Compound & Symmetry & Functional & Result \\
\hline
Ag2Pd4Ca & I4/mmm & DFT (r2SCAN) & dNN(Ag–Ag) 2.67 Å; dNN(Pd–Pd) 2.72 Å; NN Ca–Pd separation 2.90 Å \\
Ba2YNpO6 & C2/m & r2SCAN+U & NN Np–O separation 2.14 Å; NN Y–O separation 2.25 Å; NN Ba–O separation 2.71 Å \\